Ge$_{2}$Sc$_{2}$S$_{5}$ (P$\bar{3}$m1), 2D slab, 1-layer; rev-vdW-DF2; ionization potential 6.24 eV
wurtzite AlSb(10$\bar{1}$0) slab, 3.8 Å thin film; HSE06@PBE; ionization potential 5.58 eV [measured: AlSb (phase not stated): ionisation energy = 5.22 eV (photothreshold)]
PbSe, sheet; r2SCAN meta-GGA; ionization potential 4.62 eV
ordered Ge$_{0.25}$Si$_{0.75}$(001) slab (P2/m), film thickness: 20.1 Å, termination: H; r2SCAN meta-GGA; ionization potential 4.48 eV
CdCl2-type CoCl$_{2}$, 2D slab, 1-layer; HSE06 hybrid DFT; ionization potential 8.26 eV
ordered Sc$_{0.5}$In$_{0.5}$N(110) slab (P4/mmm), 4.5 Å thin film; DFT (PBE); ionization potential 3.64 eV
diamond cubic Si(001) slab, film thickness: 6.8 Å, termination: H; HSE06@PBE; ionization potential 5.70 eV
BaHfO$_{2}$(11$\bar{2}$0) slab (R3m), 5.5 Å thin film; DFT (PBEsol); ionization potential 2.27 eV
Si$_{3}$As$_{2}$P, 2D slab; WC; ionization potential 5.31 eV
1T-HfS$_{2}$ (P$\bar{3}$m1), 2D slab, 1-layer; PBE0@PBE; ionization potential 7.24 eV
ordered GaTe$_{0.5}$Se$_{0.5}$ (R3m), 2D slab, number of layers: 2; PBEsol+D3(BJ) (remark: doubtful); ionization potential 4.87 eV
beta-ZrNCl, 2D slab, 1-layer; rev-vdW-DF2; ionization potential 6.87 eV
InOBr (Pmmn), sheet, 2 layers; DFT-LDA; ionization potential 7.33 eV
scheelite LaNbO$_{4}$(001) slab, 5.7 Å thin film; PBE0@PBE; ionization potential 8.32 eV
wurtzite CdTe(11$\bar{2}$0) slab, 13.8 Å thin film; DFT (PBEsol); ionization potential 5.32 eV [measured: CdTe (F-43m): ionisation energy = 5.78 eV]
ordered HfTe$_{0.5}$Se$_{1.5}$ (P$\bar{3}$m1), 2D slab, 1-layer; r²SCAN+rVV10; ionization potential 5.31 eV